DFT results

r2SCAN (on a learned potential's structures, which DFT didn't relax again where its forces were small, with any size correction from that potential's own relaxations) predicts that cubic lithium oxide in Fm3̄m (ion: Li, by: vacancy, directions: 1) has a migration barrier for vacancy-mediated Li diffusion of 0.28 eV.